α-cristobalite SiO2(101) with 4.9 single silanols per nm², reaction Ga-O-H* + Ti(OMe)4 → Ga-O-Ti(OMe)3* + MeOH (next cycle's ligand exchange; following O-H* + GaMe3 → O-GaMe2* + CH4 and then O-GaMe2* + H2O → O-GaMe(OH)* + CH4 and then O-GaMe(OH)* + H2O → O-Ga(OH)2* + CH4; the grafted Ga is bonded to one O and one OH of the surface), 1.63 nm² cell by r2SCAN+rVV10 (remark: the reference surface relaxed to a lower form; the starting fragment isn't quite the equation's) → E_HOMO − E_vac of the slab before the reaction step -7.74 eV, vacuum-referenced LUMO level of the slab prior to the reaction -1.66 eV, μ_z(TS) − μ_z(initial surface) per cell with z pointing out of the surface 0.06 e Å
(110) surface of germanium with every outermost atom terminated by a single hydrogen atom, etch step (*Ge)(*GeH)Ge(OH)2 + H2O(g) + H2O(g) → (*GeH)Ge(OH)3 + *GeH + H2O(g) (H2O breaking the Ge-Ge back bond, with a second H2O as the proton's relay; once the site has reacted with 1 H2O), cell area 1.36 nm² by r2SCAN+rVV10 (remark: its k-points omit Γ, so the gap may be too wide) → E_HOMO − E_vac of the slab before reaction -5.01 eV, E_LUMO − E_vac of the slab before reaction -2.98 eV, highest occupied eigenvalue of the reacted slab, referenced to the vacuum level, with no gas-phase products present -5.19 eV, vacuum-aligned lowest unoccupied level of the product slab, free of gaseous products -3.06 eV
Si(100)-(2×1), with one H on each dimer atom, etch step Br2(g) → Br (held as an anion, near the surface but with no covalent bond to it) + Br (on a further Si and a further Si), with the surface's Si-Si parted (the first reaction of Br2 near the Si-Si back bond of (*Si)2(*SiH)SiBr), 1.18 nm² cell by r2SCAN+rVV10 (remark: its k-points omit Γ, so the gap may be too wide) → E_HOMO − E_vac of the slab before reaction -5.46 eV, E_LUMO − E_vac of the slab before reaction -3.78 eV
(2×1)-reconstructed Si0.5Ge0.5(100) surface with each dimer atom terminated by one hydrogen atom, etch step (*Si)2SiH2 → the surface without it + SiH2(g) (SiH2 leaving; once the site has reacted with 1 H2), initial coordination shell of Si: two H at 1.49 and 1.49 Å, two Si at 2.35 and 2.35 Å, rupture of the 2.35 Å bond, supercell area 1.22 nm² by r2SCAN+rVV10 (remark: its k-points omit Γ, so the gap may be too wide; one random arrangement of the alloy) → E_HOMO − E_vac of the slab before reaction -5.07 eV, E_LUMO − E_vac of the slab before reaction -3.31 eV, highest occupied eigenvalue of the reacted slab, referenced to the vacuum level, with no gas-phase products present -5.16 eV, vacuum-aligned lowest unoccupied level of the product slab, free of gaseous products -4.37 eV
4H-SiC(11-20) surface covered with H atoms, neutral O atom on C's site, cell area 1.07 nm² by r2SCAN+rVV10 (remark: includes a rearrangement of the surface; its k-points omit Γ, so the gap may be too wide) → highest occupied level of the slab (with O in the fourth atomic layer, relative to vacuum) -4.07 eV, lowest unoccupied level of the slab (with O in the fourth atomic layer, relative to vacuum) -2.15 eV
hydroxylated m-ZrO2(-111) slab carrying 2.3 terminal OH, 2.3 bridging OH and 2.3 H2O per square nanometre, reaction O-H* + Si2Cl6 → O-Si(SiCl3)Cl2* + HCl (first ligand exchange; SiCl3 = trichlorosilyl), cell area 1.33 nm² by r2SCAN+rVV10 → E_HOMO − E_vac of the slab before the reaction step -6.65 eV, vacuum-referenced LUMO level of the slab prior to the reaction -2.17 eV
β-Si3N4(0001) surface with 6.0 NH2/nm² and 6.0 NH/nm², reaction N-SiHCl2* + NH2 → N-SiCl2* + NH3 (hydrogen abstraction by a radical; following N-H* + SiHCl3 → N-SiHCl2* + HCl; the grafted Si is bonded to one NH of the surface), cell area 1.50 nm² by r2SCAN+rVV10 → E_HOMO − E_vac of the slab before the reaction step -4.84 eV, vacuum-referenced LUMO level of the slab prior to the reaction -0.80 eV, μ_z(TS) − μ_z(initial surface) per cell with z pointing out of the surface 0.20 e Å
a-Si2N2O with coverages of 1.7 nm⁻² for NH2, 3.4 nm⁻² for OH and 3.4 nm⁻² for NH, etch step (*NH)2(*O)Si(OH) + H2O(g) + H2O(g) → (*NH)(*O)Si(OH)2 + *NH2 + H2O(g) (H2O breaking the Si-N back bond, with a second H2O as the proton's relay), 1.18 nm² slab cell, reaction at the Si with starting bonds of 1.62 and 1.66 Å to O and 1.70 and 1.73 Å to N, of which the 1.73 Å one is cleaved by r2SCAN+rVV10 (remark: its edge-sharing tetrahedra may be unusually reactive; one patch of a glass that a learned potential made; one site of one small amorphous model; the surface is metastable, as it has a lower form) → highest occupied eigenvalue of the reacted slab, referenced to the vacuum level, with no gas-phase products present -5.68 eV, vacuum-aligned lowest unoccupied level of the product slab, free of gaseous products -1.20 eV, change in outward dipole moment per cell after the reaction step and removal of any gaseous product, relative to the surface before the step -0.06 e Å
a-InGaZnO4 slab with a surface OH concentration of 6.9 per nm², reaction O-H* + ZrCl4 → O-ZrCl3* + HCl (first ligand exchange), cell area 1.16 nm² by r2SCAN+rVV10 (remark: one patch of a glass that a learned potential made) → E_HOMO − E_vac of the slab before the reaction step -5.86 eV, vacuum-referenced LUMO level of the slab prior to the reaction -3.99 eV
bare rutile GeO2(110), etch step CH3F(g) → CH3 (on 1 O) + F (on 1 Ge) (CH3F breaking its C-F bond), 1.07 nm² cell by r2SCAN+rVV10 (remark: sensitive to the slab's thickness) → E_HOMO − E_vac of the slab before reaction -8.28 eV, E_LUMO − E_vac of the slab before reaction -6.02 eV, change in the slab's outward dipole per simulation cell on going from the unreacted surface to the saddle point 0.79 e Å
(0001) face of 4H-SiC with one hydrogen atom bonded to every surface silicon atom, etch step (*C)2SiF2 + HF(g) + H2O(g) → (*C)SiF3 + *CH + H2O(g) (HF breaking the Si-C back bond, with H2O as the proton's relay; once the site has reacted with 1 HF), cell area 0.98 nm² by r2SCAN+rVV10 (remark: on the hexagonally stacked one of this polytype's two terraces; other bonds change too) → highest occupied eigenvalue of the reacted slab, referenced to the vacuum level, with no gas-phase products present -6.45 eV, vacuum-aligned lowest unoccupied level of the product slab, free of gaseous products -3.62 eV, change in outward dipole moment per cell after the reaction step and removal of any gaseous product, relative to the surface before the step -0.04 e Å
hydroxylated α-Al2O3(0001) surface with 5.1 nm⁻² terminal and 5.1 nm⁻² bridging OH, reaction O-H* + ZnEt2 → O-ZnEt* + C2H6 (first ligand exchange), cell area 1.37 nm² by r2SCAN+rVV10 → position of the slab's highest filled level on the vacuum scale following the reaction and release of any volatile product -6.23 eV, lowest unoccupied energy level of the product slab with respect to vacuum, without any gaseous by-product -1.84 eV, change in outward dipole moment per cell from the pre-reaction to the post-reaction surface (any gaseous product removed) 0.62 e Å
hydroxylated monoclinic HfO2 (-111) with terminal and bridging OH densities of 2.3 and 2.3 nm⁻² respectively, reaction O-GaMe2* + H2O → O-GaMe(OH)* + CH4 (co-reactant's ligand exchange; following O-H* + GaMe3 → O-GaMe2* + CH4; the grafted Ga is bonded to one O and one OH of the surface), cell area 1.31 nm² by r2SCAN+rVV10 → E_HOMO − E_vac of the slab before the reaction step -6.58 eV, vacuum-referenced LUMO level of the slab prior to the reaction -2.08 eV, μ_z(TS) − μ_z(initial surface) per cell with z pointing out of the surface 0.31 e Å
H/Si(001)-(2×1) surface subjected to −3.0% in-plane biaxial strain, neutral N atom on Si's site, cell area 2.22 nm² by r2SCAN+rVV10 (remark: includes a rearrangement of the surface; its k-points omit Γ, so the gap may be too wide) → highest occupied level of the slab (with N in the third atomic layer (between the dimer rows), relative to vacuum) -4.89 eV, lowest unoccupied level of the slab (with N in the third atomic layer (between the dimer rows), relative to vacuum) -4.03 eV, highest occupied level of the slab (with N in the third atomic layer (under a dimer row), relative to vacuum) -4.86 eV
bare GaAs(110) slab, etch step *AsH2 + *AsH → *As + AsH3(g) (AsH3 forming from AsH2 and a neighbouring AsH; once the site has reacted with 3 HCl), cell area 1.35 nm² by r2SCAN+rVV10 (remark: its k-points omit Γ, so the gap may be too wide; the product's form varies between like surfaces) → highest occupied eigenvalue of the reacted slab, referenced to the vacuum level, with no gas-phase products present -6.36 eV, vacuum-aligned lowest unoccupied level of the product slab, free of gaseous products -4.69 eV
monolayer WS2, etch step F2(g) → 2 F (together on 1 S) (F2 breaking its F-F bond), cell area 1.39 nm² by r2SCAN+rVV10 (remark: its k-points omit Γ, so the gap may be too wide) → E_HOMO − E_vac of the slab before reaction -6.01 eV, E_LUMO − E_vac of the slab before reaction -3.90 eV